Relaxed structures from a DFT study of Sn on Si's site next to a vacancy of O in SiO2 (P3221)

They can include metastable forms and reference structures, such as a clean host or a free molecule. Learned potentials proposed many of the starting structures, and made any amorphous part.

A periodic cell (O95Si47Sn), relaxed in HSE06:
143
Lattice="-12.4556 4.3147 0 -2.4911 -12.9442 0 7.4733 4.3147 10.9336" pbc="T T T"
Si -6.134 -10.671 0.003
Si -1.2 -2.058 0.024
Sn -13.233 -6.228 0.251
O -4.714 -10.408 0.704
O -2.293 -6.101 0.732
O -9.76 -1.794 0.715
O -4.758 -1.812 0.711
O -12.231 2.514 0.725
O -7.233 2.494 0.681
O -7.301 -6.099 0.78
O -9.842 -6.786 0.999
O -4.789 -6.814 1.099
O -12.249 -2.561 1.097
O -7.258 -2.515 1.097
O -2.267 -2.517 1.146
O -9.73 1.803 1.111
O -4.727 1.813 1.109
O -2.245 -11.204 1.349
Si -1.211 -6.595 1.818
Si -11.185 -6.547 1.83
Si -3.7 -2.276 1.839
Si -8.669 -2.243 1.816
Si -11.152 2.049 1.825
Si -6.161 2.047 1.799
Si -3.705 -10.88 1.881
Si -6.188 -6.574 1.85
O -6.657 -7.951 2.538
O -1.687 -7.977 2.508
O -11.649 -7.912 2.532
O -4.184 -3.651 2.526
O -9.146 -3.611 2.522
O 0.831 -3.635 2.53
O -6.634 0.682 2.511
O -1.813 0.725 2.551
O -1.024 -5.456 2.948
O -11.056 -5.352 2.894
O -8.519 -1.094 2.935
O 1.443 -1.108 2.941
O -6.057 3.21 2.912
O -3.645 -9.697 2.994
O -6.046 -5.436 2.982
O -3.596 -1.143 2.982
Si -7.599 -8.657 3.639
Si -2.64 -8.629 3.648
Si -10.07 -4.294 3.646
Si -0.097 -4.338 3.649
Si -7.568 0.003 3.637
Si -5.109 -4.317 3.666
Si -2.665 -0.026 3.677
Si -10.094 4.313 3.653
O -8.544 -7.563 4.349
O -3.517 -7.475 4.34
O -8.505 1.111 4.336
O -10.966 -3.2 4.4
O -6.044 -3.205 4.359
O -1.039 -3.239 4.355
O 1.438 1.101 4.363
O -3.608 1.025 4.451
O -9.145 -5.053 4.716
O -1.653 -0.712 4.731
O -9.133 3.63 4.746
O -4.181 3.581 4.747
O -1.691 -9.327 4.753
O -4.174 -4.985 4.798
O 0.849 -5.008 4.771
O -6.634 -0.685 4.757
Si -8.664 -6.399 5.457
Si -3.679 -6.354 5.484
Si 1.33 -6.354 5.514
Si -1.16 -2.062 5.452
Si -6.162 -2.047 5.478
Si -3.691 2.245 5.497
Si -8.637 2.269 5.451
Si 1.296 2.265 5.47
O 0.269 -1.793 6.149
O -7.207 2.56 6.129
O -7.241 -6.134 6.158
O -2.265 -6.085 6.205
O -4.734 -1.804 6.188
O -2.248 2.543 6.151
O 2.719 2.54 6.171
O -9.733 -1.751 6.27
O -4.755 -6.875 6.568
O 0.227 -6.833 6.586
O -7.24 -2.492 6.587
O -2.22 -2.495 6.583
O 2.757 -2.505 6.576
O 0.233 1.791 6.586
O -7.248 6.114 6.575
O -4.73 1.844 6.661
Si -6.173 -6.596 7.279
Si -1.189 -6.566 7.303
Si -3.654 -2.296 7.282
Si 1.329 -2.252 7.277
Si -6.191 2.087 7.291
Si -1.196 2.062 7.273
Si 3.79 2.077 7.288
Si -8.63 -2.234 7.356
O -4.081 -3.708 7.922
O -6.716 0.72 7.942
O -1.722 0.69 7.938
O -1.684 -7.934 7.994
O 3.341 -7.937 8.015
O 0.834 -3.616 7.978
O 3.304 0.714 7.993
O -4.19 4.996 7.993
O -6.015 -5.44 8.383
O -1.03 -5.419 8.425
O -3.535 -1.17 8.449
O 1.451 -1.099 8.401
O -6.101 3.236 8.421
O -1.052 3.191 8.413
O 3.935 3.235 8.398
O 4.004 -5.442 8.514
Si 2.389 -8.621 9.121
Si -5.061 -4.326 9.058
Si -0.082 -4.312 9.108
Si -2.601 -0.015 9.083
Si 2.37 0.02 9.109
Si -5.126 4.312 9.115
Si -0.122 4.309 9.109
Si -7.569 0.068 9.156
O -5.944 -3.163 9.693
O 1.452 -7.512 9.816
O -1.02 -3.207 9.817
O 3.874 -3.137 9.767
O -3.544 1.052 9.836
O 1.412 1.12 9.794
O -6.042 5.413 9.846
O -1.079 5.396 9.81
O -4.145 -5.017 10.206
O 0.856 -4.99 10.227
O -1.614 -0.67 10.179
O -4.184 3.585 10.207
O 0.822 3.635 10.23
O 5.786 3.612 10.246
O 3.292 -0.639 10.255
O -6.578 -0.376 10.33
Si -1.186 -2.037 10.904
Si 3.764 -2.027 10.929
Si -3.698 2.234 10.928
Si 1.296 2.263 10.926
Si -1.191 6.563 10.918

A periodic cell (O95Si47Sn, charge -1, net moment 1 μB), relaxed in HSE06:
143
Lattice="-12.4556 4.3147 0 -2.4911 -12.9442 0 7.4733 4.3147 10.9336" pbc="T T T"
Si -6.149 -10.689 0.008
Si -11.13 -2.09 0.014
Si -6.178 -2.067 0.012
Si -8.549 -6.424 0.062
O -11.722 -6.363 0.463
O -2.193 -6.172 0.597
O -7.052 -6.139 0.61
O -4.755 -10.418 0.742
O -9.71 -1.793 0.712
O -4.757 -1.791 0.716
O -12.218 2.536 0.706
O -7.265 2.562 0.689
O -7.235 -2.543 1.133
O -2.257 -2.481 1.103
O -9.73 1.776 1.091
O -4.777 1.802 1.08
O -2.225 -11.075 1.229
O -4.629 -6.848 1.199
O -12.186 -2.518 1.157
O -9.386 -6.908 1.352
Si -10.948 -6.694 1.786
Si -6.088 -6.58 1.828
Si -1.191 -6.58 1.793
Si -8.656 -2.264 1.84
Si -3.674 -2.244 1.823
Si -11.14 2.073 1.808
Si -6.189 2.091 1.794
Si -3.654 -10.863 1.856
O -1.703 -7.909 2.542
O -4.135 -3.618 2.526
O 0.82 -3.607 2.511
O -6.677 0.73 2.509
O -11.496 -8.01 2.563
O -6.612 -7.919 2.553
O -9.16 -3.613 2.553
O -1.704 0.721 2.555
O -10.984 -5.499 2.895
O -6.014 -5.399 2.929
O -1.114 -5.365 2.854
O -8.506 -1.099 2.943
O -3.555 -1.099 2.949
O 1.472 -1.095 2.926
O -6.016 3.235 2.916
O -3.632 -9.692 2.993
Si -7.572 -8.62 3.645
Si -10.12 -4.364 3.614
Si -5.078 -4.3 3.644
Si -0.145 -4.31 3.592
Si -7.574 0.014 3.64
Si -10.034 4.319 3.627
Si -2.639 -8.621 3.655
Si -2.621 0.01 3.656
O -11.158 -3.31 4.265
O -6.012 -3.189 4.339
O -1.054 -3.204 4.325
O 1.479 1.117 4.316
O -8.512 -7.528 4.362
O -3.543 -7.502 4.376
O -8.524 1.093 4.363
O -3.584 1.077 4.382
O 0.759 -5.075 4.684
O -6.607 -0.67 4.736
O -1.691 -9.326 4.759
O -9.184 -5.009 4.767
O -4.158 -4.989 4.773
O -1.678 -0.689 4.764
O -9.174 3.609 4.798
O -4.171 3.603 4.771
Si 1.234 -6.452 5.368
Si 1.29 2.247 5.447
Si -8.68 -6.369 5.468
Si -3.694 -6.355 5.491
Si -1.187 -2.057 5.452
Si -6.155 -2.038 5.464
Si -8.675 2.246 5.481
Si -3.71 2.237 5.492
O -9.749 -1.94 5.966
O -7.268 -6.097 6.189
O -2.277 -6.1 6.212
O -4.748 -1.799 6.207
O 0.238 -1.794 6.155
O -7.259 2.524 6.189
O -2.294 2.467 6.224
O 2.691 2.513 6.196
O 0.212 -6.856 6.549
O -7.265 -2.49 6.537
O 0.206 1.762 6.546
O -4.78 -6.833 6.576
O -2.248 -2.535 6.561
O 2.712 -2.548 6.588
O -4.784 1.781 6.602
O -7.265 6.097 6.572
Si -8.726 -2.252 7.171
Si -6.192 -6.556 7.305
Si -1.189 -6.587 7.295
Si -3.662 -2.299 7.3
Si 1.292 -2.259 7.283
Si -6.207 2.037 7.312
Si -1.19 2.022 7.311
Si 3.779 2.058 7.294
O -1.657 -7.959 7.999
O 3.285 -7.902 7.955
O -4.101 -3.692 7.959
O 0.783 -3.61 7.987
O -6.707 0.681 8.008
O 3.317 0.7 8.027
O -4.182 5.009 7.997
O 3.688 -5.279 8.134
O -1.622 0.669 8.074
O -1.025 -5.451 8.423
O -6.046 -5.41 8.407
O -3.489 -1.139 8.414
O 1.433 -1.092 8.388
O -6.055 3.204 8.416
O -1.042 3.206 8.399
O 3.926 3.23 8.39
Si -7.717 -0.102 9.041
Si 2.392 -8.618 9.087
Si -0.103 -4.333 9.122
Si -5.149 -4.234 9.096
Si 2.375 -0.015 9.124
Si -5.095 4.29 9.114
Si -0.118 4.314 9.115
Si -2.558 -0.069 9.172
O -6.087 -3.068 9.584
O 1.461 -7.54 9.833
O 3.849 -3.263 9.796
O 1.44 1.088 9.835
O -1.042 5.44 9.797
O -1.044 -3.259 9.861
O -3.511 1.029 9.875
O -6.02 5.378 9.855
O -4.24 -4.986 10.225
O 0.866 -5.013 10.212
O 3.296 -0.733 10.236
O -4.142 3.563 10.196
O 0.797 3.607 10.242
O 5.832 3.602 10.166
O -1.626 -0.761 10.294
Sn -6.105 -1.434 10.795
Si 3.812 -2.106 10.911
Si 6.301 2.265 10.922
Si -1.216 6.613 10.903

A periodic cell (O95Si47Sn), relaxed in DD-r2SCAN (41.7% exact exchange):
143
Lattice="-12.2604 4.2471 0 -2.4521 -12.7414 0 7.3562 4.2471 10.7833" pbc="T T T"
Si -6.032 -10.48 0
Si -1.171 -2.003 0.017
Sn -13.003 -6.109 0.232
O -7.077 2.469 0.635
O -4.602 -10.245 0.66
O -7.128 -6 0.713
O -2.21 -5.994 0.68
O -9.562 -1.77 0.665
O -4.638 -1.776 0.659
O -11.992 2.469 0.671
O -9.633 -6.68 1.031
O -4.66 -6.719 1.119
O -12.013 -2.531 1.114
O -7.096 -2.479 1.119
O -9.53 1.772 1.131
O -4.615 1.781 1.127
O -2.187 -2.479 1.159
O -2.171 -11.03 1.345
Si -3.634 -10.739 1.845
Si -10.996 -6.47 1.81
Si -6.075 -6.496 1.815
Si -1.181 -6.513 1.788
Si -3.63 -2.26 1.807
Si -8.521 -2.236 1.789
Si -10.965 1.992 1.796
Si -6.057 1.994 1.773
O -1.689 -7.89 2.433
O -9.023 -3.604 2.446
O -4.141 -3.632 2.448
O -6.563 0.629 2.431
O -6.583 -7.868 2.455
O -11.484 -7.834 2.464
O -11.462 0.624 2.457
O -1.793 0.66 2.465
O -1.032 -5.41 2.941
O -10.906 -5.314 2.901
O -8.415 -1.123 2.933
O 1.391 -1.131 2.934
O -5.987 3.115 2.915
O -3.608 -9.596 2.982
O -5.974 -5.393 2.969
O -3.564 -1.162 2.971
Si -7.511 -8.516 3.586
Si -2.626 -8.498 3.591
Si -5.053 -4.253 3.609
Si -0.125 -4.267 3.597
Si -9.938 -4.225 3.597
Si -7.478 -0.001 3.584
Si -2.649 -0.022 3.617
Si -9.964 4.242 3.602
O -8.442 -7.393 4.238
O -3.496 -7.33 4.239
O -1.053 -3.141 4.247
O -8.399 1.126 4.242
O -10.821 -3.098 4.29
O -5.971 -3.122 4.261
O -3.575 1.07 4.325
O 1.388 1.119 4.268
O -1.683 -9.139 4.718
O -9.026 -4.92 4.704
O 0.803 -4.882 4.748
O -1.662 -0.653 4.709
O -6.547 -0.636 4.719
O -9.015 3.609 4.718
O -4.14 3.585 4.724
O -4.125 -4.872 4.756
Si -8.515 -6.274 5.38
Si -3.605 -6.238 5.4
Si 1.322 -6.227 5.435
Si -6.049 -1.995 5.397
Si -1.133 -2.004 5.372
Si -3.621 2.241 5.411
Si -8.491 2.251 5.377
Si 1.291 2.253 5.392
O -7.077 -6.043 6.03
O 0.308 -1.762 6.022
O -7.05 2.517 6.011
O -2.169 2.505 6.026
O 2.728 2.502 6.044
O -2.176 -5.996 6.068
O -4.611 -1.774 6.062
O -9.529 -1.717 6.138
O -4.628 -6.765 6.514
O 0.277 -6.732 6.535
O -7.075 -2.457 6.53
O -2.137 -2.464 6.528
O 2.757 -2.469 6.522
O 0.278 1.772 6.532
O -7.084 6.011 6.522
O -4.611 1.808 6.59
Si -6.061 -6.516 7.176
Si -1.155 -6.488 7.197
Si -3.582 -2.283 7.179
Si 1.316 -2.239 7.174
Si -6.077 2.028 7.185
Si -1.165 2.012 7.169
Si 3.746 2.02 7.185
Si -8.48 -2.217 7.25
O -1.68 -7.852 7.843
O -4.038 -3.688 7.78
O 0.796 -3.601 7.829
O -1.709 0.642 7.789
O -6.621 0.664 7.795
O 3.228 0.66 7.843
O -4.139 4.876 7.847
O -8.996 -3.599 7.866
O -5.949 -5.389 8.3
O -1.044 -5.372 8.339
O 1.395 -1.118 8.316
O -6.021 3.141 8.335
O -1.07 3.11 8.33
O 3.85 3.144 8.316
O 3.916 -5.386 8.423
O -3.499 -1.186 8.361
Si -5.014 -4.254 8.929
Si 2.325 -8.482 8.993
Si -0.113 -4.244 8.978
Si -2.586 -0.009 8.95
Si 2.303 0.018 8.979
Si -7.47 0.065 9.023
Si -5.071 4.246 8.987
Si -0.15 4.245 8.98
O -5.874 -3.068 9.517
O 1.401 -7.353 9.641
O -1.037 -3.114 9.635
O 3.799 -3.053 9.595
O -3.519 1.083 9.649
O 1.366 1.143 9.621
O -1.085 5.362 9.633
O -5.978 5.371 9.661
O -4.113 -4.889 10.105
O 0.812 -4.87 10.121
O -1.62 -0.613 10.076
O 3.212 -0.596 10.144
O -4.146 3.576 10.111
O 0.778 3.619 10.124
O 5.674 3.602 10.14
O -6.491 -0.339 10.205
Si -1.155 -1.98 10.749
Si 3.721 -1.975 10.774
Si -3.631 2.221 10.774
Si 1.287 2.251 10.773
Si -1.162 6.49 10.766

A periodic cell (O95Si47Sn, charge -1, net moment 1 μB), relaxed in DD-r2SCAN (41.7% exact exchange):
143
Lattice="-12.2604 4.2471 0 -2.4521 -12.7414 0 7.3562 4.2471 10.7833" pbc="T T T"
Si -6.032 -10.497 0.01
Si -10.937 -2.023 0.017
Si -6.057 -2.009 0.015
Si -8.411 -6.303 0.062
O -11.523 -6.25 0.442
O -2.118 -6.073 0.561
O -6.916 -6.046 0.588
O -11.968 2.488 0.649
O -7.092 2.524 0.643
O -4.618 -10.256 0.688
O -9.504 -1.754 0.668
O -4.623 -1.759 0.67
O -2.162 -2.45 1.131
O -9.519 1.752 1.127
O -4.641 1.775 1.115
O -2.123 -10.861 1.247
O -4.52 -6.738 1.209
O -11.947 -2.456 1.183
O -7.067 -2.498 1.158
O -9.223 -6.81 1.344
Si -3.565 -10.705 1.828
Si -10.778 -6.613 1.759
Si -5.982 -6.497 1.809
Si -1.158 -6.489 1.773
Si -8.502 -2.245 1.816
Si -3.591 -2.227 1.801
Si -10.948 2.019 1.785
Si -6.07 2.038 1.775
O 0.789 -3.589 2.444
O -6.587 0.68 2.441
O -11.339 -7.932 2.49
O -6.517 -7.836 2.495
O -1.691 -7.817 2.481
O -9.037 -3.594 2.477
O -4.086 -3.593 2.463
O -1.665 0.672 2.481
O -10.835 -5.454 2.886
O -5.939 -5.348 2.926
O -1.129 -5.309 2.856
O -8.393 -1.117 2.943
O -3.504 -1.11 2.941
O 1.416 -1.112 2.924
O -5.945 3.15 2.918
O -3.596 -9.57 2.983
Si -0.17 -4.235 3.547
Si -7.476 -8.482 3.604
Si -2.622 -8.478 3.609
Si -9.99 -4.295 3.56
Si -5.022 -4.225 3.597
Si -7.479 0.019 3.592
Si -2.586 0.021 3.602
Si -9.906 4.253 3.579
O -11.013 -3.22 4.167
O -5.944 -3.094 4.244
O -1.061 -3.102 4.231
O 1.431 1.142 4.223
O -8.402 -7.366 4.27
O -3.516 -7.339 4.282
O -8.416 1.122 4.265
O -3.536 1.115 4.272
O -1.687 -9.134 4.736
O 0.721 -4.953 4.665
O -9.068 -4.887 4.734
O -4.113 -4.861 4.75
O -6.525 -0.611 4.713
O -1.667 -0.625 4.745
O -9.054 3.599 4.771
O -4.132 3.592 4.758
Si 1.224 -6.331 5.292
Si -8.528 -6.238 5.396
Si -3.62 -6.225 5.42
Si -6.049 -1.98 5.393
Si -1.154 -1.994 5.384
Si -8.524 2.24 5.407
Si -3.636 2.224 5.419
Si 1.287 2.24 5.374
O -9.554 -1.913 5.838
O 0.284 -1.763 6.039
O -7.101 -5.985 6.064
O -2.187 -5.998 6.088
O -4.63 -1.77 6.091
O -2.21 2.432 6.107
O -7.093 2.489 6.065
O 2.705 2.483 6.07
O 0.261 -6.757 6.498
O -4.653 -6.716 6.534
O -2.165 -2.491 6.513
O 2.722 -2.504 6.54
O -7.113 -2.449 6.486
O -4.662 1.733 6.544
O 0.258 1.738 6.499
O -7.096 6.011 6.529
Si -8.586 -2.245 7.068
Si -6.081 -6.464 7.207
Si -1.154 -6.507 7.197
Si -3.593 -2.281 7.207
Si 1.288 -2.247 7.188
Si -6.096 1.975 7.208
Si -1.154 1.969 7.214
Si 3.734 2.005 7.196
O 3.207 -7.833 7.803
O -4.059 -3.668 7.828
O 0.754 -3.599 7.84
O -4.141 4.898 7.844
O -1.657 -7.874 7.852
O -6.639 0.625 7.852
O -1.612 0.613 7.925
O 3.24 0.644 7.871
O 3.583 -5.243 8.056
O -5.98 -5.355 8.336
O -3.462 -1.154 8.34
O 1.384 -1.119 8.319
O -5.973 3.105 8.336
O -1.048 3.113 8.331
O 3.834 3.134 8.325
O -1.027 -5.409 8.35
Si -7.633 -0.108 8.917
Si 2.326 -8.485 8.965
Si -0.123 -4.265 9
Si -5.09 -4.167 8.982
Si 2.316 -0.016 8.999
Si -5.039 4.225 8.984
Si -0.138 4.245 8.995
Si -2.538 -0.064 9.051
O -6.002 -2.986 9.439
O 3.768 -3.178 9.634
O -1.048 5.385 9.637
O 1.413 -7.376 9.658
O -1.05 -3.165 9.687
O -3.47 1.06 9.708
O 1.4 1.111 9.667
O -5.957 5.335 9.673
O -4.187 -4.875 10.123
O 0.833 -4.887 10.118
O 3.236 -0.68 10.127
O -4.091 3.561 10.092
O 0.777 3.594 10.138
O 5.717 3.591 10.073
O -1.613 -0.704 10.191
Sn -5.991 -1.365 10.635
Si 3.766 -2.051 10.762
Si 6.22 2.25 10.77
Si -1.175 6.528 10.761

A periodic cell (O95Si47Sn, charge -1, net moment 1 μB), relaxed in r2SCAN:
143
Lattice="-12.2978 4.2601 0 -2.4596 -12.7802 0 7.3787 4.2601 10.8319" pbc="T T T"
Si -6.04 -10.518 0.009
Si -10.968 -2.017 0.015
Si -6.069 -2.002 0.013
Si -8.432 -6.31 0.06
O -11.514 -6.258 0.41
O -2.102 -6.083 0.542
O -6.914 -6.057 0.57
O -9.51 -1.748 0.648
O -11.977 2.504 0.63
O -7.086 2.542 0.622
O -4.596 -10.283 0.664
O -4.61 -1.754 0.651
O -4.624 1.772 1.143
O -4.511 -6.763 1.233
O -11.963 -2.475 1.207
O -7.063 -2.513 1.18
O -2.141 -2.468 1.167
O -9.52 1.745 1.156
O -2.099 -10.943 1.291
O -9.226 -6.835 1.369
Si -3.568 -10.762 1.84
Si -10.804 -6.639 1.761
Si -5.997 -6.53 1.817
Si -1.159 -6.518 1.782
Si -8.523 -2.261 1.821
Si -3.6 -2.248 1.812
Si -10.974 2.014 1.794
Si -6.081 2.033 1.781
O -4.109 -3.64 2.448
O -11.51 0.63 2.433
O -6.609 0.651 2.425
O -11.381 -7.982 2.471
O -6.536 -7.895 2.482
O -1.704 -7.869 2.47
O -9.068 -3.633 2.461
O -1.692 0.638 2.471
O -10.894 -5.487 2.917
O -1.155 -5.343 2.893
O -3.628 -9.625 3.016
O -5.986 -5.387 2.964
O -8.443 -1.137 2.976
O -3.547 -1.142 2.987
O 1.399 -1.134 2.96
O -5.985 3.139 2.955
Si -7.507 -8.511 3.62
Si -2.645 -8.509 3.625
Si -10.032 -4.309 3.573
Si -5.053 -4.243 3.613
Si -0.181 -4.248 3.566
Si -7.513 0.019 3.605
Si -2.617 0.013 3.625
Si -9.945 4.268 3.591
O -11.066 -3.212 4.166
O -5.987 -3.089 4.24
O -1.086 -3.093 4.23
O 1.416 1.162 4.222
O -8.447 -7.374 4.268
O -3.554 -7.35 4.281
O -8.463 1.146 4.258
O -3.579 1.13 4.276
O 0.722 -4.939 4.712
O -1.696 -9.135 4.779
O -9.099 -4.877 4.772
O -4.131 -4.852 4.792
O -6.55 -0.586 4.755
O -1.684 -0.603 4.795
O -9.078 3.643 4.81
O -4.145 3.63 4.802
Si 1.238 -6.34 5.318
Si -8.543 -6.247 5.419
Si -3.625 -6.237 5.445
Si -6.063 -1.978 5.416
Si -1.154 -1.993 5.412
Si -3.638 2.241 5.446
Si -8.54 2.261 5.427
Si 1.302 2.258 5.399
O -9.552 -1.913 5.842
O 0.311 -1.758 6.045
O -7.089 -5.989 6.064
O -2.163 -6.007 6.087
O -4.616 -1.767 6.092
O -7.081 2.51 6.062
O -2.181 2.451 6.103
O 2.749 2.506 6.07
O -7.108 -2.467 6.54
O 0.294 -6.787 6.551
O -4.636 -6.746 6.592
O -2.145 -2.518 6.569
O 2.76 -2.516 6.588
O -4.642 1.736 6.607
O 0.295 1.736 6.556
O -7.083 6.022 6.584
Si -8.605 -2.267 7.102
Si -6.093 -6.491 7.241
Si -1.149 -6.535 7.228
Si -3.6 -2.299 7.24
Si 1.3 -2.262 7.219
Si -6.107 1.976 7.239
Si -1.146 1.967 7.245
Si 3.757 2.003 7.227
O -9.08 -3.633 7.817
O -1.666 -7.924 7.863
O -4.085 -3.701 7.851
O 0.755 -3.637 7.852
O -6.667 0.602 7.858
O -1.619 0.59 7.936
O 3.247 0.617 7.877
O -4.163 4.887 7.854
O 3.565 -5.28 8.117
O -6.025 -5.389 8.399
O -1.05 -5.441 8.409
O -3.494 -1.168 8.393
O 1.368 -1.139 8.379
O -6.021 3.102 8.397
O -1.073 3.107 8.391
O 3.825 3.123 8.389
Si 2.321 -8.511 9.008
Si -0.133 -4.276 9.04
Si -5.127 -4.176 9.029
Si -7.673 -0.101 8.956
Si 2.313 -0.011 9.037
Si -5.071 4.242 9.024
Si -0.149 4.261 9.034
Si -2.555 -0.062 9.09
O -6.06 -2.985 9.472
O 3.75 -3.156 9.648
O 1.392 -7.377 9.674
O -1.076 -3.156 9.708
O -3.505 1.08 9.728
O 1.383 1.139 9.682
O -6.003 5.373 9.695
O -1.074 5.421 9.657
O -4.208 -4.863 10.193
O 0.834 -4.872 10.187
O 3.244 -0.643 10.197
O -4.112 3.603 10.159
O 0.778 3.64 10.206
O 5.726 3.635 10.151
O -1.612 -0.673 10.253
Sn -6.008 -1.357 10.709
Si 3.779 -2.039 10.809
Si 6.243 2.269 10.823
Si -1.174 6.559 10.81
